Computed values

| Formula | Symmetry | System | Theory | Remark | Isotropic ²⁹Si hyperfine coupling a [MHz] | Axial ²⁹Si hyperfine coupling b (A∥ = a + 2b) [MHz] |
|---|---|---|---|---|---|---|
| quartz (silicon(IV) oxide) | P3221 | substitutional Ir impurity at the Si site, charge -2, spin 1/2, about C1 symmetry, nucleus: Si with 4 O at 1.58 to 1.65 Å, 2.96 Å from the atom with the most spin | r2SCAN on HSE06 geometries | the isotropic part lacks core polarization | -9.97 | -1.56 |
| sinoite (disilicon dinitride oxide) | - | substitutional Cr impurity at the Si site, charge +1, spin 1/2, about C1 symmetry, nucleus: Si with 1 O at 1.61 Å and 3 N at 1.71 to 1.76 Å, 2.97 Å from the atom with the most spin | hybrid DFT (HSE06) | the isotropic part lacks core polarization | -14.2 | -1.38 |
| elemental silicon | - | substitutional Au next to substitutional Te, charge 0, spin 1/2, about Cs symmetry, nucleus: Si with 4 Si at 2.36 to 2.37 Å, 5.9 Å from the atom with the most spin, mean of 2 alike | r2SCAN on HSE06 geometries | the isotropic part lacks core polarization | -33.3 | -4.41 |
| hafnium(IV) silicate | I41/amd | substitutional P impurity at the Si site next to a substitutional Ti impurity at the Hf site, charge -3, spin 1, about C1 symmetry, nucleus: Si with 4 O at 1.60 to 1.63 Å, 3.49 Å from the atom with the most spin | hybrid DFT (HSE06) | the isotropic part lacks core polarization | -4.60 | -0.40 |
| beta-trisilicon tetranitride | - | substitutional Ag impurity at the Si site, charge -2, spin 1/2, about Cs symmetry, nucleus: Si with 4 N at 1.65 to 1.76 Å, 3.14 Å from the atom with the most spin, mean of 2 alike | DD-PBE0 on HSE06 geometries | the isotropic part lacks core polarization | 2.88 | -0.79 |
| zinc-blende Si0.5Ge0.5 | - | substitutional Ni impurity at the Si site, an ordered alloy, charge -2, spin 1, about C3v symmetry, nucleus: Si with 4 Ge at 2.38 to 2.41 Å, 4.02 Å from the atom with the most spin, mean of 3 alike | DD-PBE0 on HSE06 geometries | rough, as it's sensitive to the k-mesh; the isotropic part lacks core polarization | 4.04 | 0.15 |
| 3C-SiC | F-43m | Ag on Si's site, 3C polytype, charge -1, spin 1, about C3v symmetry, nucleus: Si with 4 C at 1.81 to 1.90 Å, 3.8 Å from the atom with the most spin, mean of 3 alike | hybrid DFT (HSE06) | the isotropic part lacks core polarization | -3.85 | -0.39 |
| monoclinic HfO2 | P21/c | Lu on Hf's site next to Si on Hf's site, charge 0, spin 1/2, about C1 symmetry, nucleus: Si with 5 O at 1.67 to 1.84 Å, part of the defect, 2.95 Å from the atom with the most spin | r2SCAN on HSE06 geometries | a lower, rearranged state exists; the isotropic part lacks core polarization | 19.1 | -0.29 |
| monoclinic ZrO2 | P21/c | Cl on O's site next to Si on Zr's site, charge 0, spin 1/2, on the O site with 3 Zr at a mean 2.09 Å, about C1 symmetry, nucleus: Si with 5 O at 1.72 to 1.86 Å and 1 Cl at 2.35 Å, part of the defect, 4.67 Å from the atom with the most spin | PBEsol on HSE06 geometries | this charge is never the stable one; the isotropic part lacks core polarization | -0.05 | -0.06 |
| ZrSiO4 | I41/amd | La on Zr's site next to interstitial H, charge +1, spin 1/2, about C1 symmetry, nucleus: Si with 4 O at 1.60 to 1.68 Å, 1.68 Å from the atom with the most spin | r2SCAN on HSE06 geometries | this charge is never the stable one; the isotropic part lacks core polarization | 17.6 | -0.49 |